Simulation summary

WC run on ordered SrS₀.₅Se₀.₅ (No. 160) finished: calculated band-gap energy = 2.39 eV
GW (G₀W₀@r²SCAN) run on Mg2TeSe (P4/mmm) finished: calculated band-gap energy = 1.92 eV
r2SCAN run on CuAgSb (No. 129) finished: calculated band-gap energy = 0.00 eV
WC run on YLiSeTe (No. 156) finished: calculated band-gap energy = 1.58 eV
DD-r²SCANH run on LiHfIrSi (F-43m) finished: calculated band-gap energy = 2.35 eV
HSE12+SOC run on SnHfSe₂Te₂ (No. 12), +2% biaxial (100) strain at constant perpendicular cell length finished: calculated band-gap energy = 0.00 eV
r2SCAN run on WNbTa₂O₆ (No. 146) finished: calculated band-gap energy = 0.00 eV
HSE06 run on SnAg₂BaS₂Te₂ (No. 5) finished: calculated band-gap energy = 1.49 eV